Calculated properties

crystal & space group & system & functional & remark & electron affinity χ [eV] \\
\hline
RbMoPO5Cl & P4/nmm & (100) slab, film 12.9 angstroms in thickness & DFT (r2SCAN) & - & 4.47 \\
MgZn$_{2}$S$_{3}$ (010) & Imm2, no. 44 & d$_{slab}$ = 17.4 Å & DFT-PBEsol & - & 3.88 \\
Rb2CaBr4 & C2/m & (100) surface, 12.2 Å film & r2SCAN+rVV10+SOC & - & 1.37 \\
K$_{2}$LiScCl$_{6}$ (100) & I4/m, no. 87 & d$_{slab}$ = 3.4 Å & DFT (r2SCAN) & - & 4.15 \\
In6TeS3Se2 & Cm & sheet, 2 layers & rev-vdW-DF2 & doubtful & 5.08 \\
K4OBr2 & I4/mmm & (100) surface, 10.2 Å film & hybrid DFT (HSE06) & - & 1.31 \\
ordered In$_{0.5}$Al$_{0.5}$As$_{0.5}$Sb$_{0.5}$ (100) & Pmn2$_{1}$, no. 31 & d$_{slab}$ = 19.5 Å & rSCAN & - & 3.94 \\
Ca$_{2}$NbN$_{3}$ (001) & C2/c, no. 15 & d$_{slab}$ = 10.5 Å & DFT (r2SCAN) & - & 1.66 \\